the hexagonal strontium (10-11)/cubic LaPd3 (100) interface was studied in r²SCAN+rVV10, where its interfacial work of separation equals 2.62 J m⁻², its closest atomic contact across the interface equals 2.72 angstrom and its Φ(Sr) − Φ(LaPd3) equals -2.19 eV.